First-principles data

Gd12Mg3Al10Si6O48 (R-3) by HSE06 -> calculated minimum direct energy gap 5.47 eV
Li6Hf2TiN6 (P31m) by r2SCAN -> calculated minimum direct energy gap 2.59 eV